Calculated properties

## tetragonal TaNbSi (tantalum niobium silicide) (space group #127), (112) facet
DFT (r2SCAN) results
remark: on (112), C next to Ta, H to Nb and Ta
r2SCAN final-state (FS) energy of CH$_4$ split into neighbouring adsorbates: -0.96 eV

## TaPtGa (space group F-43m), (210) surface
DFT (r2SCAN) results
remark: on (210), nearest to Ta
r2SCAN final-state (FS) energy of CH$_4$ split into neighbouring adsorbates: -1.28 eV

## rhombohedral La$_3$ThRu$_6$Os$_2$ intermetallic (space group #166), (02-21) facet
DFT (r2SCAN) results
remark: on (02−21), C next to La and Ru, H to Ru and Th
r2SCAN final-state (FS) energy of CH$_4$ split into neighbouring adsorbates: -1.12 eV

## orthorhombic Sr$_3$ZrTi$_2$N$_6$ (strontium zirconium titanium nitride) (space group #59), (001) facet
DFT (r2SCAN) results
remark: on (001), C next to Sr, H to N
r2SCAN final-state (FS) energy of CH$_4$ split into neighbouring adsorbates: 0.12 eV

## (112) tetragonal ordered NbHg$_{0.5}$Zn$_{2.5}$ surface (space group #123)
DFT (r2SCAN) results
remark: on (112), C next to Nb, H to Nb and Zn
r2SCAN final-state (FS) energy of CH$_4$ split into neighbouring adsorbates: -0.34 eV

## rhombohedral Co$_4$AlSi$_3$ (cobalt aluminum silicide) (space group #146), (10-11) facet
DFT (r2SCAN) results
remark: on the CoAl side of (10−11), next to Al and Co
r2SCAN final-state (FS) energy of CH$_4$ split into neighbouring adsorbates: -0.08 eV

## (110) orthorhombic Al$_2$MgSiN$_4$ surface (space group #31)
DFT (r2SCAN) results
remark: on (110), C next to Al, H to N
r2SCAN final-state (FS) energy of CH$_4$ split into neighbouring adsorbates: -1.00 eV

## tetragonal La$_2$Rh$_2$In intermetallic (space group #127), (001) facet
DFT (r2SCAN) results
remark: on (001), nearest to La and Rh
r2SCAN final-state (FS) energy of CH$_4$ split into neighbouring adsorbates: 0.44 eV